DFT results

crystal  space group  case  method  remark  result  measured
alpha-MoSi2  I4/mmm  -  PBE  -  ΔEf -0.5 eV/atom  formation enthalpy -131.9 kJ/mol (298 K)
Hf-Mo-Al compound Hf4Mo3Al  I4/mcm, #140  -  a learned potential, which relaxed it where DFT didn't  -  equilibrium volume predicted by a machine-learned interatomic potential 19.28 Å3/atom; formation energy from geometry optimization with a machine learning interatomic potential alone 0.079 eV/atom; MLIP E_hull (MLIP-relaxed structure) 284 meV per atom  -
Nd2P2SeS  P-1, #2  -  r2SCAN  -  V/N 23 Å3/atom  -
La-Ir compound LaIr  Cmcm, #63  (1 1 1) slab  r2SCAN+rVV10  -  surface energy σ 1.2 J m⁻²  -
Sr-Pd-Au compound Sr2PdAu  Fm-3m, #225  (1 1 0) slab  r2SCAN  -  surface energy σ 0.6 J m⁻²  -
Nb2MoB6  P6/mmm  -  r2SCAN  -  V/N 9 Å3/atom  -
L12 LaPd3  Pm-3m, #221  boron at an interstitial site  BEEF-vdW  -  single-atom boron binding energy in the host 0.50 eV; volume occupied by a single inserted B atom 5.9 Å3; ΔM_tot of the cell on adding one B atom 0.00 μB  -
Nb in Cu at 560 °C and −0.8 GPa  -  -  PBEsol barriers and modes in the five-frequency model  positive pressure is hydrostatic tension  solute diffusion coefficient as log₁₀ D (D in cm²/s) -13.75  -
GdScCBr  R3m  -  r2SCAN  -  net magnetic moment μ 1.9 μ_B/atom  -
Ti-Cr-Sn compound Ti4CrSn3  P-31m, #162  -  r2SCAN  -  density 6.71 g cm⁻³; cohesion energy 4.27 eV/atom; D(EF) 0.616 per eV per atom  -
Ni6BC  P21/m, #11  -  r2SCAN  -  density 8.55 g cm⁻³; decomposition energy (negative if stable) 55 meV per atom; cohesion energy 5.28 eV/atom; D(EF) 0.58 per eV per atom  -
BaP3 (barium phosphide)  C2/m, #12  -  r2SCAN  -  electronic contribution to the dielectric constant from r2SCAN 8.85  -
Nb-Au compound Nb3Au2  I4/mmm, #139  (1 1 2) slab  r2SCAN+rVV10  -  surface energy σ 2.2 J m⁻²  -
ThNiSi3 (thorium nickel silicide)  I4mm, #107  -  r2SCAN  -  V/N 16 Å3/atom  -
Li2Ni2O3 (lithium nickel oxide)  Pmmm, #47  -  r2SCAN  -  density 4.61 g cm⁻³; decomposition energy (negative if stable) 107 meV per atom; cohesion energy 4.43 eV/atom  -
PdPtF6 (palladium platinum fluoride)  R-3, #148  -  r2SCAN  -  theoretical band gap 1.5 eV  -
AgSnF7 (silver tin fluoride)  P-1, #2  -  rev-vdW-DF2  -  ΔEf -1.8 eV/atom  -
Hf6CBr12  R-3, #148  -  r2SCAN+rVV10  -  V/N 26 Å3/atom  -
ZnTe with Cu impurities at 10^16.9 cm⁻³, grown at 520 °C under conditions corresponding to 1 on a scale from anion-poor (0) to anion-rich (1)  -  -  Ours   (r2SCAN)  an upper limit  compensating charge density (log10 of the value in cm⁻³) 12  -
BaNi2Si2 (barium nickel silicide)  Cmcm, #63  pair: Ni Si  PET-OMATPES, in a cluster expansion on structures that the potential relaxed and DFT didn't  -  cluster-expansion antisite content at 1000 K based on a machine-learning force field 0.0 %; cluster-expansion ordering energy based on a machine-learned interatomic potential 344 meV per atom  -
ThSnF6 (thorium tin fluoride)  P21/m, #11  -  HSE06  -  theoretical band gap 5.9 eV  -
Si: the Si(001) surface with 2 As and 4 H added, structure 719ee2  -  -  r2SCAN  -  energy relative to the initial configuration -0.84 eV  -
AlN supercell with 2 extra Ge, 2 missing Al and 1 missing N (net charge +1, configuration 502911)  -  -  Ours   (PBEsol)  -  energy relative to the initial configuration 1.37 eV  -
Sb impurity in Cu at 337 °C and +1 GPa  -  -  PBEsol energies in the five-frequency model  positive pressure is hydrostatic tension  solute tracer diffusion activation energy 1.68 eV  -